Calculated properties

crystal, space group, case, method, "mean lattice thermal conductivity κ_L at room temperature (BTE, machine learning potential) [W/(m K)]", "κ_L along the highest-κ_L direction (BTE, MLIP, 300 K) [W/(m K)]", "phonon thermal conductivity κ_ph in the direction where it is lowest, from the Boltzmann equation with an ML potential at room temperature [W/(m K)]", MLIP-based Boltzmann-transport lattice thermal conductivity anisotropy (highest/lowest direction) at room temperature, "average isotopically pure lattice thermal conductivity at room temperature (BTE, machine-learning potential) [W/(m K)]", average fractional linewidth Γ/ω at room temperature from the phonon BTE with an ML potential [%]
ordered LiHf0.5Ti0.5RhGe0.5Si0.5, R3m, temperature: 300, "Boltzmann equation in PET-OMat, on a structure that the potential relaxed and DFT didn't", 9.62, 10.26, 8.35, 1.23, 9.76, 0.74